Simulation summary

With PET-OMat-S (machine-learned potential), we obtain for diamond-cubic Ge a polycrystalline shear modulus in the Voigt-Reuss-Hill approximation of 41.99 GPa, a VRH-averaged elastic modulus E of 100.6 GPa, a C11 of 95.89 GPa, a C12 of 35.36 GPa, a C44 of 52.29 GPa and a Poisson's ratio (Voigt–Reuss–Hill average) of 0.198. In experiments on Ge (Fd-3m), the shear modulus is 54.8 GPa, the Young's modulus is 130 GPa, the C11 is 128.8 GPa (300 K), the C12 is 48 GPa (diamond), the C44 is 66.8 GPa (single crystal, 293 K, high purity) and the Poisson's ratio is 0.28.
Calculations on InGaAlN3 (Cm) with PET-OMat-S (machine-learned potential) yield a polycrystalline shear modulus in the Voigt-Reuss-Hill approximation of 90.64 GPa, a VRH-averaged elastic modulus E of 227.7 GPa, a Poisson's ratio (Voigt–Reuss–Hill average) of 0.256, an empirical-model Hv of 13.69 GPa, a longitudinal sound speed in the polycrystalline material of 7.053 km/s and a transverse sound velocity vt of the polycrystalline aggregate of 4.039 km/s.
Calculations on ordered InAs0.5P0.5 (P3m1) with SevenNet-0 (machine-learned potential) yield a polycrystalline shear modulus in the Voigt-Reuss-Hill approximation of 23.27 GPa, a VRH-averaged elastic modulus E of 60.63 GPa, a C11 of 87.10 GPa, a C12 of 38.13 GPa, a C13 of 32.63 GPa and a C33 of 81.29 GPa.
With DFT (LDA), we obtain for zinc blende Si0.5Ge0.5 (F-43m) a polycrystalline shear modulus in the Voigt-Reuss-Hill approximation of 62.42 GPa, a VRH-averaged elastic modulus E of 150.7 GPa, an enthalpy of mixing ΔH_mix with respect to pure Fd-3m silicon and Fd-3m germanium of 20.94 meV atom⁻¹, a Poisson's ratio (Voigt–Reuss–Hill average) of 0.207, a longitudinal sound speed in the polycrystalline material of 6.451 km/s and a transverse sound velocity vt of the polycrystalline aggregate of 3.920 km/s.
With PET-MAD-S 1.6 (machine-learned potential), we obtain for PbSiGe2 (R3m) a polycrystalline shear modulus in the Voigt-Reuss-Hill approximation of 28.05 GPa, a VRH-averaged elastic modulus E of 71.92 GPa, a C11 of 92.50 GPa, a C12 of 35.67 GPa, a C13 of 32.74 GPa and a C33 of 108.7 GPa.
Calculations on the hafnium niobium nitride Hf4NbN5 (R-3m) with PET-OMAD-S (machine-learned potential) yield a polycrystalline shear modulus in the Voigt-Reuss-Hill approximation of 155.7 GPa, a VRH-averaged elastic modulus E of 388.2 GPa, a C11 of 447.8 GPa, a C12 of 134.1 GPa, a C13 of 182.8 GPa and a C33 of 402.3 GPa.
Calculations on Pb2Si2Ge3C (Fmm2) with MACE-MPA-0 (machine-learned potential) yield a polycrystalline shear modulus in the Voigt-Reuss-Hill approximation of 12.94 GPa, a VRH-averaged elastic modulus E of 35.81 GPa and a maximum phonon frequency at Γ (simulation cell) of 632.6 cm-1.
Calculations on SrPbSi2O6 (P4/mmm) with MACE-MPA-0 (machine-learned potential) yield a polycrystalline shear modulus in the Voigt-Reuss-Hill approximation of 111.5 GPa, a VRH-averaged elastic modulus E of 276.6 GPa, a C11 of 393.5 GPa, a C12 of -7.69 GPa, a C13 of 147.8 GPa and a C33 of 235.7 GPa.
Calculations on ordered Al0.5In1.5PO5 (P1) with SevenNet-l3i5+D3(BJ) (machine-learned potential) yield a polycrystalline shear modulus in the Voigt-Reuss-Hill approximation of 39.28 GPa, a VRH-averaged elastic modulus E of 98.09 GPa, a maximum phonon frequency at Γ (simulation cell) of 1053 cm-1, a Poisson's ratio (Voigt–Reuss–Hill average) of 0.249, a longitudinal sound speed in the polycrystalline material of 4.908 km/s and a transverse sound velocity vt of the polycrystalline aggregate of 2.838 km/s.
Calculations on RbAg2I3 (Cmcm) with PET-OMAD-S (machine-learned potential) yield a polycrystalline shear modulus in the Voigt-Reuss-Hill approximation of 6.09 GPa, a VRH-averaged elastic modulus E of 15.46 GPa, a maximum phonon frequency at Γ (simulation cell) of 158.8 cm-1, a Poisson's ratio (Voigt–Reuss–Hill average) of 0.270, a longitudinal sound speed in the polycrystalline material of 1.956 km/s and a transverse sound velocity vt of the polycrystalline aggregate of 1.097 km/s.
With DFT-PBEsol, we obtain for ordered GaSb0.25As0.75 (P-43m) a polycrystalline shear modulus in the Voigt-Reuss-Hill approximation of 37.70 GPa, a VRH-averaged elastic modulus E of 94.34 GPa, a C11 of 99.30 GPa, a C12 of 45.16 GPa, a C44 of 47.06 GPa and a Poisson's ratio (Voigt–Reuss–Hill average) of 0.251.
Calculations on intermetallic TiAuCu2 (P4/mmm) with PET-OMat-S (machine-learned potential) yield a polycrystalline shear modulus in the Voigt-Reuss-Hill approximation of 35.32 GPa, a VRH-averaged elastic modulus E of 97.49 GPa, a C11 of 147.5 GPa, a C12 of 138.5 GPa, a C13 of 117.6 GPa and a C33 of 177.1 GPa.
With PET-MAD-S 1.6 (machine-learned potential), we obtain for Na4MgTe2BrCl (I4mm) a polycrystalline shear modulus in the Voigt-Reuss-Hill approximation of 15.52 GPa, a VRH-averaged elastic modulus E of 38.85 GPa and a maximum phonon frequency at Γ (simulation cell) of 291.7 cm-1.
Calculations on ordered Ge1.5Si1.5N4 (P31c) with SevenNet-l3i5 (machine-learned potential) yield a polycrystalline shear modulus in the Voigt-Reuss-Hill approximation of 101.9 GPa, a VRH-averaged elastic modulus E of 257.6 GPa, a C11 of 316.1 GPa, a C12 of 121.1 GPa, a C13 of 102.3 GPa and a C33 of 353.9 GPa.
With CHGNet 0.3.0 (machine-learned potential), we obtain for CuAu-I-type GaSb0.5As0.5 a polycrystalline shear modulus in the Voigt-Reuss-Hill approximation of 8.50 GPa, a VRH-averaged elastic modulus E of 23.77 GPa, an energy relative to the composition-weighted average of GaAs and GaSb in their F-43m forms of -2.065 meV atom⁻¹, a Poisson's ratio (Voigt–Reuss–Hill average) of 0.399, a longitudinal sound speed in the polycrystalline material of 3.106 km/s and a transverse sound velocity vt of the polycrystalline aggregate of 1.276 km/s.
Calculations on ordered NiGe0.5Si0.5 (P2_1) with PET-OMat-S (machine-learned potential) yield a polycrystalline shear modulus in the Voigt-Reuss-Hill approximation of 32.59 GPa and a VRH-averaged elastic modulus E of 90.93 GPa.
Calculations on Fe2Co2Ni (C2/m) with MEAM (force field) yield a polycrystalline shear modulus in the Voigt-Reuss-Hill approximation of 88.07 GPa, a VRH-averaged elastic modulus E of 234.0 GPa, a Poisson's ratio (Voigt–Reuss–Hill average) of 0.328, a longitudinal sound speed in the polycrystalline material of 6.420 km/s, a transverse sound velocity vt of the polycrystalline aggregate of 3.246 km/s and a θD from the mean sound velocity of 480.6 K.
With PET-OMat-S (machine-learned potential), we obtain for Cs4Sb3AsP2 (Cm) a polycrystalline shear modulus in the Voigt-Reuss-Hill approximation of 4.57 GPa, a VRH-averaged elastic modulus E of 11.73 GPa, a maximum phonon frequency at Γ (simulation cell) of 357.2 cm-1, an energy relative to the composition-weighted average of Cs4Sb3P3 and Cs4Sb3As3 in their Cm forms of 17.34 meV atom⁻¹, a Poisson's ratio (Voigt–Reuss–Hill average) of 0.282 and a longitudinal sound speed in the polycrystalline material of 2.007 km/s.
With SevenNet-0 (machine-learned potential), we obtain for ordered In0.5Ga0.5AlO3 (R32) a polycrystalline shear modulus in the Voigt-Reuss-Hill approximation of 74.82 GPa, a VRH-averaged elastic modulus E of 199.2 GPa, a C11 of 323.3 GPa, a C12 of 172.9 GPa, a C13 of 119.8 GPa and a C33 of 308.8 GPa.
With MACE-MPA-0 (machine-learned potential), we obtain for ordered AlP0.25Sb0.5As0.25 (I-4) a polycrystalline shear modulus in the Voigt-Reuss-Hill approximation of 32.29 GPa, a VRH-averaged elastic modulus E of 83.30 GPa, a maximum phonon frequency at Γ (simulation cell) of 369.7 cm-1, an energy relative to the composition-weighted average of Al4PAs3 and Al4PSb3 in their I-42m forms of 7.249 meV atom⁻¹, a Poisson's ratio (Voigt–Reuss–Hill average) of 0.290 and an empirical-model Hv of 4.876 GPa.
With DFT-PBEsol, we obtain for BiSb3 (Fm-3m) a polycrystalline shear modulus in the Voigt-Reuss-Hill approximation of 26.23 GPa, a VRH-averaged elastic modulus E of 69.59 GPa, a Poisson's ratio (Voigt–Reuss–Hill average) of 0.327, a longitudinal sound speed in the polycrystalline material of 3.403 km/s, a transverse sound velocity vt of the polycrystalline aggregate of 1.727 km/s and a θD from the mean sound velocity of 191.8 K.
With DFT-PBEsol, we obtain for ordered Al0.5Ga0.5As0.75Sb0.25 (Pmm2) a polycrystalline shear modulus in the Voigt-Reuss-Hill approximation of 37.63 GPa, a VRH-averaged elastic modulus E of 94.71 GPa, a maximum phonon frequency at Γ (simulation cell) of 359.9 cm-1, an energy relative to the composition-weighted average of Al4As3Sb and Ga4As3Sb in their Pmm2 forms of 3.973 meV atom⁻¹, a Poisson's ratio (Voigt–Reuss–Hill average) of 0.259 and an empirical-model Hv of 5.682 GPa.
Calculations on Sc9B3InSn2 (P-3m1) with SevenNet-0 (machine-learned potential) yield a polycrystalline shear modulus in the Voigt-Reuss-Hill approximation of 14.50 GPa, a VRH-averaged elastic modulus E of 40.94 GPa, a maximum phonon frequency at Γ (simulation cell) of 496.1 cm-1, an energy relative to the composition-weighted average of Sc3BIn and Sc3BSn in their Pm-3m forms of 2.734 meV atom⁻¹, a Poisson's ratio (Voigt–Reuss–Hill average) of 0.412 and a longitudinal sound speed in the polycrystalline material of 4.763 km/s.
With PET-MAD-S 1.6 (machine-learned potential), we obtain for face-centered cubic Y a polycrystalline shear modulus in the Voigt-Reuss-Hill approximation of 17.52 GPa, a VRH-averaged elastic modulus E of 45.10 GPa, a C11 of 50.49 GPa, a C12 of 27.79 GPa, a C44 of 23.43 GPa and a Poisson's ratio (Voigt–Reuss–Hill average) of 0.287. As measured, Y (P63/mmc) has a shear modulus of 26 GPa (298 K). As measured, Y (hcp, P63/mmc) has a Poisson's ratio of 0.265. As measured, Y (hexagonal, P63/mmc) has a Young's modulus of 65.1 GPa (298 K).
Calculations on GaBSbP (I2_12_12_1) with PET-OMat-S (machine-learned potential) yield a polycrystalline shear modulus in the Voigt-Reuss-Hill approximation of 52.53 GPa, a VRH-averaged elastic modulus E of 130.7 GPa, a maximum phonon frequency at Γ (simulation cell) of 619.9 cm-1, an energy relative to the composition-weighted average of GaBP2 and GaBSb2 in their P-4m2 forms of 29.78 meV atom⁻¹, a Poisson's ratio (Voigt–Reuss–Hill average) of 0.243 and an empirical-model Hv of 7.932 GPa.
Calculations on Mg2GeSnN4 (Pc) with PET-OMAD-S (machine-learned potential) yield a polycrystalline shear modulus in the Voigt-Reuss-Hill approximation of 69.21 GPa, a VRH-averaged elastic modulus E of 177.7 GPa and a maximum phonon frequency at Γ (simulation cell) of 707.4 cm-1.
Calculations on W4Al4Bi3Sb (Imm2) with PET-OMat-S (machine-learned potential) yield a polycrystalline shear modulus in the Voigt-Reuss-Hill approximation of 94.62 GPa, a VRH-averaged elastic modulus E of 228.5 GPa, a maximum phonon frequency at Γ (simulation cell) of 307.7 cm-1 and an energy relative to the composition-weighted average of WAlBi and WAlSb in their I4mm forms of 6.771 meV atom⁻¹.
With MACE-MPA-0 (machine-learned potential), we obtain for ordered Ru2Ge0.5Si0.5 (Pmn2_1) a polycrystalline shear modulus in the Voigt-Reuss-Hill approximation of 97.83 GPa, a VRH-averaged elastic modulus E of 263.8 GPa and a maximum phonon frequency at Γ (simulation cell) of 324.9 cm-1.
With PET-OMat-S (machine-learned potential), we obtain for Pt3CoSi4 (Cmc21) a polycrystalline shear modulus in the Voigt-Reuss-Hill approximation of 75.57 GPa, a VRH-averaged elastic modulus E of 198.6 GPa and a maximum phonon frequency at Γ (simulation cell) of 434.6 cm-1.
With PET-OMat-S (machine-learned potential), we obtain for intermetallic AuCuSnBi (P3m1) a polycrystalline shear modulus in the Voigt-Reuss-Hill approximation of 15.33 GPa, a VRH-averaged elastic modulus E of 42.85 GPa, a C11 of 86.70 GPa, a C12 of 64.83 GPa, a C13 of 54.24 GPa and a C33 of 108.4 GPa.
Calculations on PbSb2O6 (P-31m) with SevenNet-0 (machine-learned potential) yield a polycrystalline shear modulus in the Voigt-Reuss-Hill approximation of 40.37 GPa, a VRH-averaged elastic modulus E of 104.9 GPa, a C11 of 196.0 GPa, a C12 of 93.37 GPa, a C13 of 50.40 GPa and a C33 of 89.22 GPa.
With PET-MAD-S 1.6 (machine-learned potential), we obtain for Zr4NbC3N2 (Imm2) a polycrystalline shear modulus in the Voigt-Reuss-Hill approximation of 157.9 GPa, a VRH-averaged elastic modulus E of 387.2 GPa, a maximum phonon frequency at Γ (simulation cell) of 584.8 cm-1, a Poisson's ratio (Voigt–Reuss–Hill average) of 0.226, a longitudinal sound speed in the polycrystalline material of 7.979 km/s and a transverse sound velocity vt of the polycrystalline aggregate of 4.745 km/s.